First-principles data

Crystal	Space group	Case	Theory	Remark	Result	expt.
WY₂C₂Se₂	I4/mmm	-	r²SCAN	-	density 7.14 g/cm³; energy above competing phases 347 meV/atom; cohesive energy 6.11 eV/atom; states at Fermi level 0.33 per eV per atom	-
Ir₃Rh₃Tb₂Ba	P3̄m1	-	r²SCAN	-	shear modulus 48 GPa; Young's modulus 130 GPa	-
Co₁₁Nb₁₃Ge₁₂	Pm	compare: mixture	LDA	-	volume in LDA 13.71 Å³ per atom; formation energy in LDA -0.523 eV per atom; largest moment on an atom in LDA 0.00 μB	-
Pd5B	P21/c	-	RPBE	-	adsorption energy of H by RPBE -0.26 eV; adsorption energy of S by RPBE -1.33 eV; adsorption energy of H less that of S by RPBE 1.07 eV	-
rubidium uranate	I4/mmm	-	r²SCAN	-	magnetic moment 0.00 μB/atom	-
chalcopyrite BeSiAs₂ (100) surface	-	-	r²SCAN	-	surface energy 1.11 J/m2	-
GaPd₂Si (110) surface	P2₁	-	r²SCAN	-	surface energy 0.96 J/m2	-
Sr3P2H4	P21/m	-	r²SCAN	-	calculated band gap 1.42 eV	-
GaAl3N4	Pmn21	C on N's site	the study of a defect (r2SCAN+rVV10, along one configuration coordinate)	-	room-temperature width of the acceptor's emission band 0.55 eV; defect's Huang-Rhys factor 8.7	-
Na5Ir4O12	P-1	(001) surface, slab: large	RPBE	relaxed again to a volume 9% larger than its try's	adsorption energy of O by RPBE 3.17 eV; adsorption energy of OOH by RPBE 4.49 eV; adsorption energy of O less that of OOH by RPBE -1.33 eV	-
Ta2Nb2Pb2C3	P-3m1	-	r²SCAN	-	density 11.23 g/cm³; cohesive energy 6.82 eV/atom; states at Fermi level 0.301 per eV per atom	-
rock-salt CsF	Fm-3m	-	HSE	-	calculated band gap 7.37 eV	band gap = 10.0 eV